Simulation summary

compound; space group; system; theory; theoretical band gap [eV]; expt.
Ba1 Ge1 Zn1; Cmcm, orthorhombic; -; HISS; 0.00; -
C1 O8 Si3; C2, monoclinic; -; DD-RSH-CAM; 10.76; -
Nb1 P2 V1; Pmc21, orthorhombic; on the lattice of VWP2; HSE06; 0.00; -
CsErS2; R-3m; -; PBEsol; 0.16; -
La2 Pt1 Si3; Imm2, orthorhombic; -; HISS; 0.00; -
Cd3Zn2S5; R3m; -; SCAN; 1.65; -
Bi1 Mg1 Rb1; P4/nmm, tetragonal; -2.25% biaxial strain in the (110) plane, other dimensions held; HSE06; 1.00; -
Cu2 S4 Si1 Zn1; Pc, monoclinic; +2% uniaxial strain along [100]; PBEsol; 1.54; unstrained Cu2 S4 Si1 Zn1 (α, orthorhombic): band gap = 3.25 eV